## NiPtO4 in P2/m
r2SCAN+rVV10 results
volume: 10.6 Å³/atom

## MnAsSe in P21/c, (001) surface, 8.0 Å film
PBEsol+DMFT results
largest lasting moment of a d shell in the paramagnet: 2.832 μB
largest instantaneous moment of a d shell: 3.145 μB

## NNi<sub>3</sub> in P6<sub>3</sub>22, C<sub>N</sub>, substitution level 1/6
SOGGA results
density of states within about 0.4 eV of the Fermi level: 0.721 states/eV per atom

## AuNbS<sub>3</sub> in P2<sub>1</sub>/m, Sn<sub>Nb</sub>, substitution level 1/6
HSE06+D3(BJ) results
calculated widest gap near the Fermi level: 0.483 eV
calculated gap between filled and empty levels: 0.000 eV

## Ge<sub>2</sub>LaPdZn in I-4m2, (100) surface, slab thickness = 4.2 Å
DFT (PBEsol) results
density of states within about 0.2 eV of the Fermi level: 0.337 states/eV per atom

## Ca<sub>3</sub>Mg<sub>4</sub>Y<sub>2</sub> in P-3m1, (0001) surface, slab thickness = 10.2 Å
HISS results
calculated band gap: 0.00 eV

## BaPd2SnSb in P21/m, (010) surface, 7.0 Å film
DFT (PBEsol) results
calculated band gap: 0.00 eV

## CsRbAg2ZrTe4 in P2, neutral Ag-on-Zr antisite, 36-atom cell
DFT (PBEsol) results
remark: doubtful: the moment doesn't fit the electron count, so bands are partly filled on this k-mesh
net spin moment of the cell: 1.412 μB
largest spin moment on one atom: 0.153 μB